Calculated properties

When CrAl2B6 (R-3m, no. 166) is calculated with r²SCAN (remark: doubtful), the average DOS within approximately ±0.2 eV of the Fermi level is 0.059 states/eV per atom.
When Ti2SeS (Pmm2, no. 25) is calculated with GGA-PBE (remark: doubtful), the average DOS within approximately ±0.2 eV of the Fermi level is 0.238 states/eV per atom.
When a sheet of TaS2 is calculated with LDA, the average DOS within approximately ±0.2 eV of the Fermi level is 0.493 states/eV per atom.
We ran GGA-PBEsol on ZrSnSe4 (Cmmm, no. 65) (pressurized to 4.5 GPa) and found that its average DOS within approximately ±0.2 eV of the Fermi level is 0.168 states/eV per atom.
We ran GGA-PBEsol on NiInSn2 (P-6m2, no. 187) (with the lattice vectors of AuInSn2) (remark: doubtful) and found that its average DOS within approximately ±0.2 eV of the Fermi level is 0.702 states/eV per atom.
When TiW2 (Fmmm, no. 69) is calculated with LDA, the average DOS within approximately ±0.2 eV of the Fermi level is 0.987 states/eV per atom and the Fermi-surface average of vF is 4.633 10⁵ m/s.
When a nanosheet of NbSe2 is calculated with GGA-PBE, the average DOS within approximately ±0.2 eV of the Fermi level is 0.878 states/eV per atom.
When V (Im-3m) is calculated with r²SCAN, the average DOS within approximately ±0.2 eV of the Fermi level is 1.666 states/eV per atom, the Fermi-surface average of vF is 4.123 10⁵ m/s, the Voigt–Reuss–Hill shear modulus is 30.50 GPa, the Young's modulus (Voigt–Reuss–Hill average) is 87.04 GPa, the elastic constant C11 is 283.1 GPa and the elastic constant C12 is 155.3 GPa. In the lab, it shows a shear modulus of 47 GPa (bcc), a Young's modulus of 127.6 GPa (A2), a C11 of 228 GPa (single crystal) and a C12 of 119 GPa (single crystal, 300 K).
When Ge (Ia-3, no. 206) is calculated with r²SCAN, the average DOS within approximately ±0.2 eV of the Fermi level is 0.128 states/eV per atom and the relative energy vs. the P43212 polymorph is -5.35 meV per atom.
When TaNbV2N4 (Pmm2, no. 25) (+3% biaxial (001) strain at constant perpendicular cell length) is calculated with GGA-PBE (remark: doubtful), the average DOS within approximately ±0.2 eV of the Fermi level is 0.110 states/eV per atom.
When antiperovskite Sc3InN (Pm-3m) (+1% biaxial strain in the (001) plane) is calculated with MS2, the average DOS within approximately ±0.2 eV of the Fermi level is 0.501 states/eV per atom.
When NbReS4 (P-6m2, no. 187) is calculated with LDA, the average DOS within approximately ±0.2 eV of the Fermi level is 0.692 states/eV per atom and the maximum local spin moment is 0.000 μ_B.